Formula; Case; Theory; Remark; Result
non-crystalline In-Ga oxide of metal composition In:Ga = 1:1; "In atom (bonded to 6 O; 3.56 Å from the defect) at an O vacancy holding one H (charge -1; as H on metal; the missing O was bonded to 1 In and 3 Ga; nearest metals In at 1.5 Å, Ga at 1.7 Å, Ga at 2.1 Å, Ga at 2.7 Å and Ga at 3.0 Å)"; r²SCAN; "not checked against measurements; a learned potential made the glass; metals trap two of the electrons, and in HSE06 such forms are almost never as stable as charge +1; includes a lasting rearrangement of the glass; without the cell's charged background, about 0.2 eV higher per unit of positive charge; with the core hole its sign may differ"; "initial-state ΔBE(In 1s) vs. the In mean in the defect-free film 0.29 eV; defect-induced initial-state shift in the In 1s binding energy of the same atom -0.02 eV"
amorphous In-Ga-Zn oxide (In:Ga:Zn = 4:2:3); "O atom (bonded to 3 In; 3.41 Å from the defect) at an O vacancy (charge 0; the missing O was bonded to 2 In and 2 Zn; nearest metals Zn at 1.8 Å, In at 1.9 Å, Zn at 2.1 Å, In at 2.4 Å and Ga at 3.4 Å)"; r²SCAN; "not checked against measurements; a learned potential made the glass; with the core hole its sign may differ"; "initial-state ΔBE(O 1s) vs. the O mean in the defect-free film -0.08 eV; defect-induced initial-state shift in the O 1s binding energy of the same atom 0.09 eV"
prereaction complex for gas-phase formation of Hf(NH₂)₂Cl₂ and HCl from Hf(NH₂)Cl₃ and NH₃ by protonolysis; singlet; PW6B95-D3(BJ)//ωB97X-D3(BJ); not checked against measurements; 298 K enthalpy referenced to the isolated reactants -86.2 kJ/mol
Al/W co-doped tetragonal Hf₀.₅Zr₀.₅O₂ (P42/nmc) with 6.25% Al and 3.12% W on the cation sites; stress-free, one quasi-random Zr15Hf14Al2WO64 cell; r²SCAN; "the same calculation in r2SCAN+rVV10 missed its lab check; the tetragonal cell is distorted, and is tetragonal only on average"; energy relative to the polar orthorhombic Pca2_1 phase 2.7 meV per formula unit